Simulation summary

formula & system & method & remark & result \\
\hline
5-layer MoSe$_2$ (stacking AbA, CaC, AbA, BcB, CaC) & stacking order: bottom → top, anions: uppercase & optB86b-vdW & not checked against measurements & mean electrostatic potential at layer 2's atoms minus layer 1's (from the bottom) 57.9 mV; mean electrostatic potential at layer 3's atoms minus layer 2's (from the bottom) -50.2 mV; mean electrostatic potential at layer 4's atoms minus layer 3's (from the bottom) -52.5 mV; mean electrostatic potential at layer 5's atoms minus layer 4's (from the bottom) -60.1 mV \\
4-layer GaS stack with AbbA BaaB AccA CaaC stacking & stacking order: bottom → top, anions: uppercase & optB86b-vdW & not checked against measurements & mean electrostatic potential at layer 2's atoms minus layer 1's (from the bottom) 7.1 mV; mean electrostatic potential at layer 3's atoms minus layer 2's (from the bottom) -15.8 mV; mean electrostatic potential at layer 4's atoms minus layer 3's (from the bottom) -7.3 mV \\
6-layer stack of BN in Ab Bc Ca Ab Bc Ab stacking & stacking order: bottom → top, anions: uppercase & r2SCAN+rVV10 & not checked against measurements & mean electrostatic potential at layer 2's atoms minus layer 1's (from the bottom) 143.2 mV; electron transfer upward from layer 1 to layer 2 -3.27 ×10¹² cm⁻²; mean electrostatic potential at layer 3's atoms minus layer 2's (from the bottom) 126.7 mV; electron transfer upward from layer 2 to layer 3 -3.22 ×10¹² cm⁻²; mean electrostatic potential at layer 4's atoms minus layer 3's (from the bottom) 125.1 mV; electron transfer upward from layer 3 to layer 4 -3.23 ×10¹² cm⁻² \\